TASK gives Ge on Ga's site with added H near the interface of Si3N4 on the polar faces of GaN (3.2 Å into the GaN from interface 1, the Ga face, (0001), of GaN against Si3N4) (remark: one site in one model; shallow levels aren't counted; the passivant doesn't stay bonded at the defect) a charge state with minimum formation energy at the GaN VBM of 2 e and a most stable defect charge when the Fermi energy is at the bottom of the GaN conduction band of 0.00 e.